β-Ga2O3 (C2/m) with 5.56% I occupancy of the O sublattice (N_I = 3.2×10²¹ cm⁻³), neutral-dopant supercell, site adjacent to 3 Ga atoms (1 on tetrahedral sites), cell held at the pristine r2SCAN lattice, spin-orbit coupling omitted | r2SCAN meta-GGA (remark: the same calculation in HSE06 missed its lab check) | optical effective mass along a (undoped host with as many electrons in rigid bands) 0.625 m_e | optical effective mass along b (undoped host with as many electrons in rigid bands) 0.583 m_e | optical effective mass normal to a and b (undoped host with as many electrons in rigid bands) 0.574 m_e